DFT results

| Compound | Symmetry | Theory | Result |
|---|---|---|---|
| cerium tetrabromide | P2/c, No. 13 | r²SCAN + spin-orbit coupling | magnitude of the valence-band spin splitting 0.00 meV; valence-band spin-splitting strength αv 0.00 eV Å; magnitude of the conduction-band spin splitting 0.00 meV; spin-splitting parameter α of the conduction band 0.00 eV Å |
| K₂ZnSnO₄ | I4̄, No. 82 | r²SCAN + spin-orbit coupling | magnitude of the valence-band spin splitting 0.00 meV; magnitude of the conduction-band spin splitting 0.00 meV |
| β-AgVO3 | Cm | r²SCAN + spin-orbit coupling | magnitude of the valence-band spin splitting 3 meV; magnitude of the conduction-band spin splitting 2 meV |
| LiLaTiO₄ | P4/nmm, No. 129 | r²SCAN + spin-orbit coupling | magnitude of the valence-band spin splitting 0.00 meV; valence-band spin-splitting strength αv 0.00 eV Å; magnitude of the conduction-band spin splitting 0.00 meV; spin-splitting parameter α of the conduction band 0.00 eV Å |
| RbSbSeS | P1̄, No. 2 | r²SCAN + spin-orbit coupling | magnitude of the valence-band spin splitting 0.00 meV; valence-band spin-splitting strength αv 0.00 eV Å; magnitude of the conduction-band spin splitting 0.00 meV; spin-splitting parameter α of the conduction band 0.00 eV Å |
| C₁₈H₁₂ | P2₁/c, No. 14 | r²SCAN + spin-orbit coupling | magnitude of the valence-band spin splitting 0.00 meV; valence-band spin-splitting strength αv 0.00 eV Å; magnitude of the conduction-band spin splitting 0.00 meV; spin-splitting parameter α of the conduction band 0.00 eV Å |
| LiTaFeGe | F-43m | r²SCAN + spin-orbit coupling | magnitude of the valence-band spin splitting 4 meV; valence-band spin-splitting strength αv 0.14 eV Å; magnitude of the conduction-band spin splitting 0.00 meV; spin-splitting parameter α of the conduction band 0.14 eV Å |
| RbKTeO₄ | Ama2, No. 40 | r²SCAN + spin-orbit coupling | magnitude of the valence-band spin splitting 0.00 meV; magnitude of the conduction-band spin splitting 0.00 meV |
| TlInCl4 | I41/amd | r²SCAN + spin-orbit coupling | magnitude of the valence-band spin splitting 0.00 meV; valence-band spin-splitting strength αv 0.00 eV Å; magnitude of the conduction-band spin splitting 0.00 meV; spin-splitting parameter α of the conduction band 0.00 eV Å |
| AgPb₂Br₅ | C2/c, No. 15 | r²SCAN + spin-orbit coupling | magnitude of the valence-band spin splitting 0.00 meV; valence-band spin-splitting strength αv 0.00 eV Å; magnitude of the conduction-band spin splitting 0.00 meV; spin-splitting parameter α of the conduction band 0.00 eV Å |
| BaLaBi₂S₆ | P2₁/c, No. 14 | r²SCAN + spin-orbit coupling | magnitude of the valence-band spin splitting 0.00 meV; valence-band spin-splitting strength αv 0.00 eV Å; magnitude of the conduction-band spin splitting 0.00 meV; spin-splitting parameter α of the conduction band 0.00 eV Å |
| C₁₃H₁₃NO₂ | Cc, No. 9 | r²SCAN + spin-orbit coupling | magnitude of the valence-band spin splitting 1 meV; magnitude of the conduction-band spin splitting 0.00 meV |